crystal, system, method, remark, result
amorphous SiO2 with 4.1 OH per 100 Å² of surface, "reaction [C2H3O2]* + MoCl5 → Cl* + [C2H3O2]MoCl4 at a full inhibitor layer of acetic acid (bound by AcOH + OH* → C2H3O2* + H2O; 3.4 per nm²), less one molecule per cell,, cell footprint 1.45 nm², gas pressure set to 10 Pa", transition-state theory on optB88-vdW//r2SCAN+rVV10, not checked against measurements; an unconfirmed saddle; one patch of a glass that a learned potential made; the slab has a lower form; with estimated vibrations, log10 of the rate constant from the adsorbed state in s⁻¹ at 400 °C 1.4
wurtzite AlN with Be on 16.7% of the cation sites and Sn on 16.7% of the cation sites, "stress-free, one quasi-random Al32Be8Sn8N48 cell", PBEsol, -, piezoelectrically stiffened longitudinal sound velocity along the c axis 9.13 km s⁻¹
Pca2₁ Hf0.5Zr0.5O2 with 3.12% C on the cation sites, "relaxed lattice parameters and positions (zero stress), one Zr16Hf15CO64 SQS, no configurational averaging", LDA, not checked against measurements, direction-averaged optical permittivity 5.25
nitrogen ingress at the (110) face of molybdenum, "θ_N = 5.3 nm⁻² (3 atoms/cell), least-bound atom, IS: lowest subsurface minimum at depth ≤ 2.15 Å, FS: lowest minimum at depth 2.15–4.3 Å, rest of the adlayer still adsorbed", RPBE + harmonic transition-state theory on rescaled rev-vdW-DF2 geometries and vibrations, not checked against measurements, log₁₀(k/s⁻¹) at 200 °C -2.3; log₁₀(k/s⁻¹) at 300 °C 0.4; log₁₀(k/s⁻¹) at 400 °C 2.2